LDA run on AsSeCl (P63mc), 2D form, 1 layer (remark: doubtful) finished: electron affinity χ = 5.32 eV
HSE run on CsVSe2(001) slab (C2/c), 8.0 Å film finished: electron affinity χ = 3.33 eV
EV93 run on MgCdS2(010) slab (Pna21), 8.1 Å film finished: electron affinity χ = 3.06 eV
GGA-PBEsol run on SrPb2F6(001) slab (Immm), 6.2 Å film finished: electron affinity χ = 2.19 eV